rev-vdW-DF2 run on Mo(PhEt)2 adsorbed on Mo(110) precovered with 9.1 H per nm², 1.75 nm² cell, PhEt: ethylbenzene finished: adsorbate net charge from Bader charge analysis = -0.56 e, Δφ on adsorption = -1.08 eV, highest-frequency harmonic mode of the adsorbate = 3099 cm^-1
rev-vdW-DF2 run on cyclo[CH(SiH2)CHCHCHCH] adsorbed on Si-terminated NbSi2(10-12) finished: adsorbate net charge from Bader charge analysis = -1.55 e, adsorption-induced work function shift Δφ for a surface area of 1.53 nm² per adsorbate = -0.48 eV, highest-frequency harmonic mode of the adsorbate = 3119 cm^-1
r2SCAN+rVV10 run on AlEt3 adsorbed on amorphous Si3N4 with 4.3 NH2 and 4.3 NH per nm², coverage 0.86 per nm², intact (remark: one small patch, and a learned potential made the glass; the surface is metastable, as it has a lower form) finished: Q_Bader(adsorbate), net = -0.02 e, E_vac(after adsorption) − E_vac(before adsorption) = 1.09 eV
rev-vdW-DF2 run on CH3 adsorbed on Al-terminated θ-CuAl2(001) precovered with 4.1 CH3 per nm², 1.46 nm² cell (remark: the surface itself rearranges) finished: adsorbate net charge from Bader charge analysis = -0.70 e, Δφ on adsorption = -0.02 eV, highest-frequency harmonic mode of the adsorbate = 3033 cm^-1
rev-vdW-DF2 run on CH2N adsorbed on Ir(111) finished: adsorbate net charge from Bader charge analysis = -0.49 e, adsorption-induced work function shift Δφ for a surface area of 1.03 nm² per adsorbate = -0.51 eV, highest-frequency harmonic mode of the adsorbate = 3094 cm^-1
rev-vdW-DF2 run on RhCp(CO)2 adsorbed on Rh(111) precovered with 5.7 NH per nm², 1.57 nm² cell finished: adsorbate net charge from Bader charge analysis = -0.38 e, Δφ on adsorption = 0.08 eV, highest-frequency harmonic mode of the adsorbate = 3156 cm^-1
r2SCAN+rVV10 run on trimethyl(pyrrolidino)silane adsorbed on hydroxylated anatase TiO2(001), with 4.7 terminal OH per nm², coverage 0.78 per nm², intact (remark: the real surface's reconstruction is left out; at best metastable, as a reacted form is lower in r2SCAN+rVV10) finished: Q_Bader(adsorbate), net = 0.13 e, E_vac(after adsorption) − E_vac(before adsorption) = -0.70 eV
r2SCAN+rVV10 run on adsorbed SiF4 on clean CoSi2(111) with a Si–Co–Si triple layer as the outermost layer, coverage 0.91 per nm², intact (remark: at best metastable, as a reacted form is lower in r2SCAN+rVV10) finished: Q_Bader(adsorbate), net = -0.05 e, ΔΦ = 0.00 eV
rev-vdW-DF2 run on SiFI adsorbed on Si-terminated C49-TiSi2(021) (axes a < c < b) finished: adsorbate net charge from Bader charge analysis = -0.15 e, adsorption-induced work function shift Δφ for a surface area of 1.36 nm² per adsorbate = 0.12 eV, highest-frequency harmonic mode of the adsorbate = 798 cm^-1
rev-vdW-DF2 run on Ru(cymene) adsorbed on Ru(0001), cymene: p-cymene finished: adsorbate net charge from Bader charge analysis = 0.25 e, adsorption-induced work function shift Δφ for a surface area of 1.59 nm² per adsorbate = -1.05 eV, highest-frequency harmonic mode of the adsorbate = 3118 cm^-1
r2SCAN+rVV10 run on trifluoroacetylacetone (enol) adsorbed on bare Ge(100), with buckled dimers (p(2×2)), coverage 0.78 per nm², intact finished: Q_Bader(adsorbate), net = -0.99 e, E_vac(after adsorption) − E_vac(before adsorption) = 0.03 eV
r2SCAN+rVV10 run on AlCl3 adsorbed on α-quartz SiO2(10-10) with 7.6 vicinal silanols per nm², coverage 0.76 per nm², intact finished: Q_Bader(adsorbate), net = 0.04 e, E_vac(after adsorption) − E_vac(before adsorption) = 0.60 eV